First-principles data

rev-vdW-DF2//r2SCAN+rVV10 run on InMe3 adsorbed on fluorinated monoclinic HfO2(-111), with 18.3 F per nm², coverage 0.76 per nm², reacted: split into InC2H6 (on F) and CH3 (on Hf), 1 In-C bond opened (remark: not checked against measurements; the surface is metastable, as it has a lower form; other products may be lower) finished: E_ads for reactive adsorption from the gas phase (negative if exothermic) = -1.38 eV
r2SCAN run on wurtzite AlN with Li on 12.5% of the cation sites and P on 12.5% of the cation sites, stress-free, one quasi-random Al36Li6P6N48 cell finished: static dielectric constant perpendicular to c at fixed strain = 9.39, static k value along c at fixed strain = 11.08
scalar-relativistic r2SCAN run on isolated neutral Ba–Pt diatomic system, lowest electronic state found, relative to the separated-atom limit (remark: not checked against measurements) finished: interatomic potential at 0.9 Å = 544.9 eV, interatomic potential at 1 Å = 338.1 eV, interatomic potential at 1.1 Å = 210.3 eV
r2SCAN with HSE06 band edges run on cubic Y2O3, boron-on-oxygen substitution (B_O) (remark: an unsure finite-size correction; a charge may not be stable; the host's gap may be too narrow; the carriers probably lie mostly on the host's atoms) finished: (4+/3+) thermodynamic transition level above the valence band edge = 2.61 eV, (4+/3+) thermodynamic transition level below the conduction band edge = 3.04 eV
r2SCAN run on a-InGaZnO (In:Ga:Zn = 1:3:2), O atom (bonded to 2 Ga and 1 Zn; 3.53 Å from the defect) at an O vacancy (charge +2; the missing O was bonded to 2 Ga and 1 Zn; nearest metals Ga at 2.3 Å, Zn at 2.7 Å, Ga at 3.2 Å, Ga at 3.4 Å and Zn at 3.5 Å) (remark: such values missed their lab check; a learned potential made the glass) finished: ¹⁷O quadrupole coupling C_Q (eQV_zz/h) = 5.20 MHz, quadrupolar asymmetry = 0.37
B2GP-PLYP-D3(BJ)//ωB97X-D3(BJ) run on gas-phase BH3(NH3) fragmentation yielding BH3 and NH3 (remark: not checked against measurements) finished: bond dissociation energy D_0 = 1.09 eV
r2SCAN+rVV10 run on fully strained (unrelaxed in-plane) epitaxial Pd layer on Nb(110) (remark: this method missed its lab check on wetting) finished: per-atom atomization energy of the first adsorbed monolayer, to free atoms and the bare substrate = 5.36 eV, burial energy per atom of the first monolayer, below the substrate's top layer = 0.76 eV
RPBE run on Σ3 (111)[1-10] symmetric tilt grain boundary in bcc Mo, 0 K tensile test normal to the GB at fixed cross section, bicrystal model with 30 sites, 4.5 Å smallest width and 14 Å GB spacing, plane waves up to 520 eV, elongation relative to the clean bicrystal, tension positive finished: normal stress at 0% strain = -0.8 GPa, normal stress at 3% strain = 7.9 GPa, normal stress at 6% strain = 15.1 GPa, normal stress at 9% strain = 20.7 GPa, normal stress at 12% strain = 25.3 GPa, normal stress at 15% strain = 29.1 GPa
PBEsol on r2SCAN+rVV10 geometries run on freestanding (10-10)-oriented α-Al2O3 (corundum structure, R-3c) film 12 cation layers thick, clean slab, indexed to a 4.8 × 4.8 × 13.0 Å bulk cell (remark: not checked against measurements) finished: surface formation energy (mean of both faces) = 2.29 J/m2, energy relative to the bulk α (corundum, R-3c) phase = 367.5 meV per cation, magnitude of the vacuum potential step across the slab = 0.00 eV
r2SCAN+rVV10 run on Ru 4-atom cluster supported on TiN(111) with a complete NH layer occupying the next layer of N sites, energetically preferred flat adsorption geometry (remark: an idealized termination; the flat form isn't level) finished: shortest Ru-Ru distance in the cluster = 2.26 Å, nearest-neighbor distance to a surface N atom = 1.96 Å, Bader net charge on the supported cluster (positive = electron-deficient) = 0.91 e, Hirshfeld net spin population N↑ − N↓ of the cluster = 1.1 Bohr magnetons, cluster adhesion energy referenced to the unrelaxed gas-phase cluster in its supported shape (positive means bound) = 4.47 eV
r2SCAN+rVV10 run on vacuum-separated ZrO2 (001) slab containing 6 cation planes and constructed from the non-centrosymmetric orthorhombic structure (space group Pca2_1), polarization axis c, +3% applied biaxial strain, adsorbate-free, faces identified by their as-cleaved polarity (remark: not checked against measurements; the film left that phase as it relaxed, and what it became depends on the search) finished: (E_slab − N·E_bulk)/(2A), with E_bulk at the same strain as the slab = 1.571 J/m2, energy with respect to strain-free monoclinic bulk (P21/c) = 574.4 meV per cation, electron potential energy in vacuum outside the positive polar surface minus that outside the negative one = -0.01 eV
PBEsol run on polar orthorhombic (Pca2_1) HfO2, Y on 6.25% of cation sites, Si on 3.12% of cation sites, compensating O vacancies on 1.56% of O sites, σ = 0, Hf29Y2SiO63 SQS (one configuration), monodomain, direction 1 = longest axis, direction 3 = +P defined from the fluorite structure (remark: not checked against measurements) finished: piezoelectric coefficient e33 = -0.83 C/m2, piezoelectric coefficient e31 = -0.92 C/m2, piezoelectric coefficient e32 = -0.97 C/m2, piezoelectric coefficient e15 = -0.01 C/m2, piezoelectric coefficient e24 = 0.68 C/m2
scalar-relativistic MP2 run on isolated neutral O–Cs diatomic system, lowest electronic state found, relative to the separated-atom limit (remark: not checked against measurements) finished: interatomic potential at 0.5 Å = 871.3 eV, interatomic potential at 0.6 Å = 499.1 eV, interatomic potential at 0.7 Å = 305.1 eV, interatomic potential at 0.8 Å = 191.8 eV, interatomic potential at 0.9 Å = 118.6 eV, interatomic potential at 1 Å = 71.40 eV
PBE0-D3(BJ) run on the gas-phase reaction Al(OMe)3 + NH3 → Al(NH2)(OMe)2 + MeOH (remark: not checked against measurements; the saddle lies below the separated products; the reactants first form a complex; the barrier from the reactants' complex may be much higher) finished: Δ‡H (one step, 298 K, from separated reactants) = -41.2 kJ/mol, entropy of the transition state relative to the separated reactants at 298 K and 1 bar, single step = -142 J/(mol K)
r2SCAN with HSE06 band edges run on ceria (CeO2) (Fm-3m), interstitial Mo (remark: a lower state may be missing; less sure for a partly filled d or f shell; r2SCAN misplaces the host's 4f levels; an unsure finite-size correction; the host's gap may be too narrow) finished: (6+/4+) thermodynamic transition level above the valence band edge = 1.12 eV, (6+/4+) thermodynamic transition level below the conduction band edge = 2.50 eV, (4+/2+) thermodynamic transition level above the valence band edge = 1.73 eV, (4+/2+) thermodynamic transition level below the conduction band edge = 1.90 eV
r2SCAN run on BN (#216), carbon-vacancy pair (C_N–V_N), q = 0 (remark: such values missed their lab check, which had only other elements) finished: B 1s binding energy shift relative to defect-free bulk in the initial-state approximation (single atom 1.0 Å from the defect centre) = -0.72 eV, initial-state B 1s core-level binding-energy shift relative to the perfect crystal, averaged over 2 atoms 2.0 Å from the defect center = -1.23 eV, initial-state B 1s core-level binding-energy shift relative to the perfect crystal, averaged over 2 atoms 2.1 Å from the defect center = 0.43 eV, B 1s binding energy shift from the defect-free crystal in the initial-state approximation, for one atom 2.7 Å from the defect centre (lower value of 2 site types at this distance) = -1.01 eV, B 1s BE(defective) − BE(pristine), initial state only, single atom, higher-valued of 2 kinds of site at 2.7 Å from the defect centre = 0.41 eV